β-trisilicon tetranitride (P6_3/m) by LDA (remark: doubtful: it includes the strain energy of another functional's geometry) -> ΔE relative to P31c -2.50 meV per atom
beta-tritin tetranitride by PBE+D3 (remark: doubtful: it includes the strain energy of another functional's geometry) -> ΔE relative to P31c -5.78 meV per atom